{"compound": "amorphous In-Ga-Zn oxide (In:Ga:Zn = 1:4:1)", "system": "Ga atom (bonded to 5 O; 3.72 Å from the defect) at an O vacancy holding one H (charge +1; as H on metal; the missing O was bonded to 1 In, 1 Ga and 1 Zn; nearest metals Ga at 1.9 Å, In at 2.2 Å, Zn at 2.2 Å, Ga at 3.4 Å and Ga at 3.6 Å)", "method": "r2SCAN", "remark": "not checked against measurements; a learned potential made the glass; without the cell's charged background, about 0.2 eV higher per unit of positive charge; with the core hole its sign may differ", "initial-state Ga 1s core-level binding energy shift relative to the Ga average in the defect-free film [eV]": -0.13, "Ga 1s binding energy shift in the initial-state approximation, relative to the same atom without the defect [eV]": 0.12}
{"compound": "3C-SiC", "system": "H interstitial next to a B dopant on a C site, 3C structure, defect charge +1, spin state S = 1/2, approximate point group C_2v", "method": "HSE06", "remark": "probably depends on the cell's size", "net spin magnetization summed over all B sites [electrons]": 0.24, "net spin magnetization summed over all C sites [electrons]": 0.60, "net spin magnetization summed over all H sites [electrons]": 0.01, "net spin magnetization summed over all Si sites [electrons]": 0.15}
{"compound": "rocksalt MgO", "system": "Mg-site vacancy next to a Na dopant on a Mg site, Q = 0, S = 3/2, point group ~Cs", "method": "DD-PBE0 on HSE06 geometries", "net spin magnetization summed over all Mg sites [electrons]": -0.03, "net spin magnetization summed over all Na sites [electrons]": 0.00, "net spin magnetization summed over all O sites [electrons]": 3.03}
{"compound": "amorphous Ti35Al15N50 with one added Na atom", "system": "seeded in the largest open-volume sites and relaxed, site-averaged", "method": "PBEsol on r2SCAN geometries", "remark": "not checked against measurements; a learned potential made the glass; the glass settled further at some sites", "solution energy referenced to bulk Na [eV]": 0.37}
{"compound": "fluorine-terminated (110) face of rutile TiO2 with 5.2 bridging and 5.2 singly coordinated F per nm²", "system": "etch step *TiF + HF(g) → *TiF-F + H (on 1 O) (HF splitting its H-F bond), surface unit cell of 1.15 nm²", "method": "HSE06-D3(BJ)//r2SCAN+rVV10", "remark": "not checked against measurements; sensitive to the slab's thickness; the surface is metastable, as it has a lower form", "E_ads before reaction (negative = bound) [eV]": -0.24, "reaction energy from the separated reactants to the product [eV]": 0.87}
{"compound": "H3O⁺-assisted cleavage of the Si–N bond by HF in water for the SiF3-NHBH2 cluster model of SiBN", "system": "associative mechanism, 3 additional explicit waters, preformed etchant complex at 1 mol/L", "method": "ωB97M-V/C-PCM//B3LYP-D4", "remark": "this method missed its lab check", "G_rel of the reactant complex (RC) at 25 °C, with the infinitely separated reactants set to zero [kJ mol⁻¹]": 40.4, "relative Gibbs energy of TS1 (Si-F bond forming and H transfer, 25 °C, separated reactants taken as zero) [kJ mol⁻¹]": 64.5, "free energy of intermediate 1 (adduct) at 25 °C with respect to the separated reactants [kJ mol⁻¹]": 66.5, "ΔG‡(TS2, H transfer) measured from the separated reactants at 25 °C [kJ mol⁻¹]": 75.8, "ΔG of the second intermediate vs. separated reactants (adduct, 25 °C) [kJ mol⁻¹]": 19.7, "ΔG of the product complex vs. separated reactants (25 °C) [kJ mol⁻¹]": -11.2}
{"compound": "O on C's site with added H near the interface of nitrided SiO2 on the polar faces of 4H-SiC", "system": "0.9 Å from interface 1 into the 4H-SiC, Si-face (0001) 4H-SiC in contact with nitrided SiO2", "method": "HISS", "remark": "one site in one model; not checked against measurements", "binding energy Eb referenced to an isolated H atom, positive for a bound state, with the defect charge unchanged at +2 [eV]": 1.45, "binding energy Eb referenced to an isolated H atom, positive for a bound state, with the defect charge unchanged at +1 [eV]": 2.78, "binding energy Eb referenced to an isolated H atom, positive for a bound state, with the defect charge unchanged at 0 [eV]": 2.12, "energy gained on binding a free H atom with the Fermi level at the top of the 4H-SiC valence band [eV]": 2.60, "E_bind(H) (isolated-atom reference, exothermic positive, EF at midgap of 4H-SiC) [eV]": 2.45, "H binding energy relative to the gas-phase atom (positive when bound, electron chemical potential at the 4H-SiC CBM) [eV]": 2.63}
{"compound": "(100) silicon with a 2×1 dimer reconstruction and every dimer atom singly Cl-terminated", "system": "etch step (*O)2(*SiCl)SiCl + Cl2(g) → (*O)2SiCl2 + *SiCl2 (Cl2 breaking the Si-Si dimer bond; O inserted in two of its back bonds), 1.18 nm² supercell", "method": "HSE06-D3(BJ)//r2SCAN+rVV10", "remark": "not checked against measurements", "adsorption energy E_ads before reaction (negative = exothermic) [eV]": -0.18, "reaction energy from separated reactants to product [eV]": -2.78}
{"compound": "cubic C", "space_group": "No. 227", "system": "Be–vacancy pair, charge -1, spin 1/2, about Cs symmetry, nucleus: C with 4 C at 1.51 to 1.55 Å, 1.51 Å from the atom with the most spin", "method": "DD-PBE0 on HSE06 geometries", "A_iso(¹³C) [MHz]": -16.3, "anisotropic ¹³C HFC A_aniso (A∥ = A_iso + 2A_aniso) [MHz]": 1.08, "Voronoi spin population of the atom [electrons]": -0.002}
{"compound": "initially bare Rh(111), after adsorbing 4.0 Br per nm²", "system": "0.75 nm² cell", "method": "r2SCAN+rVV10", "remark": "r2SCAN+rVV10's magnetism here may be an artefact; this method missed its lab check on level shifts", "electronic work function [eV]": 4.84, "modification-induced work function change, ΔΦ [eV]": -0.40}
{"compound": "ZrHfO4", "space_group": "No. 7", "system": "F dopant on an O site next to a F dopant on an O site, polar orthorhombic phase, Hf and Zr in alternate (001) planes, charge -1, spin 1/2, on the O site with 1 Hf and 2 Zr at a mean 2.11 Å and the O site with 1 Hf and 2 Zr at a mean 2.11 Å, about C1 symmetry, nucleus: F with 1 Hf at 2.11 Å and 2 Zr at 2.14 to 2.32 Å, part of the defect, 2.32 Å from the atom with the most spin", "method": "PBEsol on HSE06 geometries", "remark": "this charge is never the stable one", "Voronoi spin population of the atom [electrons]": 0.046}
{"compound": "amorphous ternary oxide containing indium and zinc in a mole ratio of 5 to 1", "system": "O atom (bonded to 2 In and 2 Zn; to 3 In and 1 Zn without the defect; 2.76 Å from the defect) at an O vacancy holding two H (charge 0; as two H on metals; the missing O was bonded to 3 In; nearest metals In at 1.8 Å, In at 2.2 Å, In at 2.3 Å, In at 3.1 Å and In at 3.3 Å)", "method": "LAK on r2SCAN geometries", "remark": "such values missed their lab check; a learned potential made the glass; includes a lasting rearrangement of the glass", "¹⁷O quadrupole coupling constant (C_Q) [MHz]": 2.89}
{"compound": "2H-WSe2", "space_group": "P63/mmc", "system": "Re on W's site next to a vacancy of Se, 2H polytype, at the measured lattice, charge +1, atom: W with 5 Se at 2.49 to 2.53 Å and 1 Re at 3.07 Å, 2.5 Å from the defect", "method": "r2SCAN", "QTAIM atomic charge of W in the ground state [e]": 0.98, "Bader charge difference Δq of W (defective minus pristine crystal) [e]": -0.10}
{"compound": "aqueous cleavage of the Ge-Ge bond of GeH3-GeH3 (a cluster model of germanium) by OH⁻ with N(CH3)4⁺", "system": "direct reaction with 1 M pre-associated etchant without forming an adduct, 3 extra explicit solvent waters", "method": "ωB97M-V/SMD//B3LYP-D4", "remark": "this method missed its lab check; a structure keeps a stray imaginary mode; ωB97M-V's barriers for Ge and SiGe are far above those from measured etch rates", "ΔG‡ at 25 °C (maximum rise in G from the reactants or any prior minimum) [kJ mol⁻¹]": 99.8, "base-10 logarithm of the per-bond Eyring rate in s⁻¹ at 25 °C and a pre-associated etchant concentration of 1 mol L⁻¹": -4.7}
{"compound": "SiHCl3 on Ni/Si-terminated NiSi(111) with 7.8 preadsorbed Ni atoms/nm²", "system": "1.16 nm² surface supercell", "method": "RPBE//rev-vdW-DF2", "remark": "the same calculation in rev-vdW-DF2 missed its lab check on clean surfaces; an adsorbed state may be short-lived; it may split as it lands", "surface binding energy of the adsorbate, Eb (negative if bound) [eV]": -0.60}
{"compound": "bilayer of PtSSe (Se-Pt-S from the bottom) on GaS sliding from AbbA BcA to AbbA CaB stacking", "system": "sites labeled bottom to top, uppercase for anions and lowercase for cations, strained to the same lattice parameter", "method": "r2SCAN+rVV10", "remark": "not checked against measurements; the shear stress is rough", "peak interlayer shear stress (out of AbbA CaB stacking) [MPa]": 357}
{"compound": "wurtzite AlN", "system": "W dopant on an Al site, charge +2, spin 1/2, about Cs symmetry, nucleus: Al with 4 N at 1.85 to 1.99 Å, 3.05 Å from the atom with the most spin, mean of 2 alike", "method": "HSE06", "remark": "the isotropic part lacks core polarization", "a_iso(²⁷Al) [MHz]": 7.60, "axial part b of the aluminum-27 hyperfine interaction (A∥ = A_iso + 2b) [MHz]": 0.68}
{"compound": "Ge substituted at the Ta position in non-crystalline TaB2", "system": "average over sites", "method": "RPBE on r2SCAN geometries", "remark": "not checked against measurements; a learned potential made the glass", "formation energy of the substitutional atom, bulk Ge and Ta references [eV]": 3.64}
{"compound": "cubic AlGa7As8", "space_group": "No. 216", "system": "O interstitial, atomically ordered alloy, each species in equilibrium with its pure elemental phase", "method": "r2SCAN with HSE06 band edges", "remark": "a lower state may be missing; not checked against measurements", "ΔHf (EF = E_VBM + Eg/2) [eV]": -1.57, "ground-state defect charge for EF − EV = Eg/2 [e]": 0.00}
{"compound": "alpha-Al2O3", "space_group": "No. 167", "system": "Zn dopant on an Al site next to a N dopant on an O site, charge 0, spin 1, about C1 symmetry, nucleus: Al with 5 O at 1.84 to 1.97 Å and 1 N at 1.90 Å, 1.9 Å from the atom with the most spin", "method": "PBEsol on HSE06 geometries", "remark": "the isotropic part lacks core polarization", "a_iso(²⁷Al) [MHz]": -20.3, "axial part b of the aluminum-27 hyperfine interaction (A∥ = A_iso + 2b) [MHz]": 0.98}
{"compound": "ZrF4 bulk phase", "space_group": "C2/c", "system": "etch reaction ZrF4(s) + 3 CH3COOH(g) → ZrF(CH3COO)3(g) + 3 HF(g)", "method": "rev-vdW-DF2//r2SCAN+rVV10", "remark": "only r2SCAN+rVV10 has a lab check's verdict", "energy change of the overall reaction per etched atom [eV]": 2.31}
{"compound": "amorphous Zn2SiO4", "system": "reaction Si-O + NH3 → Si-NH2 + H-O of one molecule with one Si-O bond, at one 1.63 Å bond picked for a low transition state, with the attacked Si bonded to 4 O, and the leaving O to 1 Si and 2 Zn at angles of 112° and 141° to the bond, in the product", "method": "r2SCAN+rVV10", "remark": "a learned potential made the glass; other bonds change too; the attacked bond doesn't fully break", "net atomic charge on the attacked Si (Bader) [e]": 3.22, "Bader charge q(O) of the leaving atom [e]": -1.46, "net atomic charge of the molecule's N from Bader analysis [e]": -1.41, "Bader charge on the transferred H atom [e]": 0.65}
{"compound": "reaction Ir(hfac)(CO)2(g) + 1/4 B2H6(g) → Ir(s) + 1/2 BH2OC(CF3)(CHC(CF3)(O))(g) + 1/2 Hhfac(g) + 2 CO(g)", "system": "Hhfac: hexafluoroacetylacetone (enol), hfac: hexafluoroacetylacetonate", "method": "r2SCAN+rVV10//rev-vdW-DF2", "remark": "this method missed its lab check, putting depositions too far uphill", "ZPE-uncorrected reaction energy (electronic energies only) [eV]": 0.93, "free energy change of the reaction at 200 °C, 1 bar of each gas [eV]": -0.42, "free energy change of the reaction at 300 °C, 1 bar of each gas [eV]": -0.68, "free energy change of the reaction at 400 °C, 1 bar of each gas [eV]": -0.94}
{"compound": "EtSH adsorbed on GaN(10-10), with one F on each top Ga and one H on each top N", "system": "intact molecule, surface coverage 1.01 nm^-2", "method": "r2SCAN+rVV10", "Bader net charge on the adsorbed molecule or its fragments [e]": 0.08, "vacuum level shift ΔE_vac due to adsorption [eV]": -0.62}
{"compound": "gas-phase dissociative ionization e⁻ + Mo(MeCp)(NO) → Mo(NO) + MeCp⁺ + 2 e⁻", "method": "CCSD(T)//ωB97X-D3(BJ)", "remark": "not checked against measurements; some of this molecule's thresholds have a large triples correction; a ground state's spin is unsure; spin-contaminated", "thermochemical onset at 0 K [eV]": 11.89}
{"compound": "amorphous Ru50Ti50 with one added K atom", "system": "seeded in the largest open-volume sites and relaxed, site-averaged", "method": "RPBE on r2SCAN geometries", "remark": "the same calculation in r2SCAN missed its lab check; a learned potential made the glass; the glass settled further at some sites; single hops understate the barrier to diffusion", "lowest single-hop migration barrier [eV]": 0.94}
{"compound": "amorphous ternary oxide containing indium and zinc in a mole ratio of 1 to 1", "system": "O atom (bonded to 3 In and 1 Zn; 3.84 Å from the defect) at interstitial H (charge -1; as a hydroxyl; nearest metals Zn at 2.5 Å, Zn at 2.5 Å, In at 2.6 Å, In at 2.9 Å and In at 3.1 Å)", "method": "LAK on r2SCAN geometries", "remark": "such values missed their lab check; a learned potential made the glass; it may ionize in a larger cell; metals trap two of the electrons, and in HSE06 such forms are almost never as stable as charge +1; includes a lasting rearrangement of the glass; the sign means little, as η is near 1", "¹⁷O quadrupole coupling constant (C_Q) [MHz]": 1.91}
{"compound": "hydrogen-doped anatase TiO2 (I41/amd), 1.56% O-site substitution, 9.1×10²⁰ cm⁻³", "system": "neutral dopants in a periodic supercell, undoped r2SCAN lattice parameters, without SOC", "method": "TASK on r2SCAN geometries", "remark": "the same calculation in HSE06 missed its lab check", "electron optical mass (pristine host, rigid-band model, same carrier concentration) [m_0]": 0.911, "unscreened plasma energy of the undoped host in the rigid-band approximation at the same electron concentration [eV]": 1.18}
{"compound": "gaseous TeEt2", "system": "name: diethyltellurium", "method": "binary-encounter-Bethe (BEB) theory on Hartree-Fock orbitals with an ωB97M-V threshold", "remark": "this method missed its lab check", "σ_max (total electron-impact ionization) [Å²]": 16.6}
{"compound": "amorphous ternary oxide containing indium and zinc in a mole ratio of 2 to 1", "system": "Zn atom (bonded to 4 O; 3.75 Å from the defect) at an O vacancy (charge 0; the missing O was bonded to 3 In; nearest metals In at 1.3 Å, In at 1.7 Å, In at 3.4 Å, Zn at 3.5 Å and In at 3.5 Å)", "method": "r2SCAN", "remark": "such values missed their lab check; a learned potential made the glass; the structure isn't a minimum in HSE06; it may ionize in a larger cell; includes a lasting rearrangement of the glass", "QCC C_Q for Zn-67 [MHz]": 22.4, "EFG asymmetry parameter η": 0.77}
{"compound": "H:Si(001)-2×1", "system": "reaction GeH3SiH3(g) + H* → GeH3* + SiH4(g) (exchange with a surface group; the molecule's Ge atom gives one of its own H atoms to the leaving group, and takes the surface's) at a surface Ge atom next to Si, 2.36 nm² surface cell", "method": "transition-state theory on HSE06-D3(BJ)//r2SCAN+rVV10 with a ωB97M-V cluster correction", "remark": "not checked against measurements", "common logarithm of the reaction rate in s⁻¹ per open site under 1 Torr of reactant gas at 400 °C": -5.8, "common logarithm of the reaction rate in s⁻¹ per open site under 1 Torr of reactant gas at 600 °C": -3.7, "common logarithm of the reaction rate in s⁻¹ per open site under 1 Torr of reactant gas at 800 °C": -2.3, "common logarithm of the reaction rate in s⁻¹ per open site under 1 Torr of reactant gas at 1000 °C": -1.4, "log10 k for the surface reaction of the adsorbed reactant (k in s⁻¹, 400 °C)": 1.9, "log10 k for the surface reaction of the adsorbed reactant (k in s⁻¹, 600 °C)": 4.6}
{"compound": "one H atom on freestanding h-BN monolayer with a Stone–Thrower–Wales defect", "system": "arriving from the upper side, at its landing site on the relaxed, face-asymmetric defect", "method": "r2SCAN+rVV10", "remark": "the atom heals the defect", "largest harmonic wavenumber from the guest-only partial Hessian (sheet frozen) [cm^-1]": 1636, "2nd highest harmonic vibrational frequency of the guest (sheet fixed) [cm^-1]": 1288, "3rd highest harmonic vibrational frequency of the guest (sheet fixed) [cm^-1]": 1018}